Simulation summary

| Crystal | Case | Method | Remark | (0/2−) level's depth below the conduction band minimum [eV] |
|---|---|---|---|---|
| oxygen interstitial in low-density a-InGaZnO4 with a density of 5.53 g cm⁻³ | at a site where it rests at charge 0 as a peroxide ion, with O bonded to Ga at 1.86 Å, and O bonded to Zn at 2.12 Å, Zn at 2.14 Å, In at 2.22 Å | hybrid DFT (HSE06) | a learned potential made the glass; not checked against measurements, and a related check on crystals missed; the RPA puts such levels lower in energy; one site in one model | 0.67 |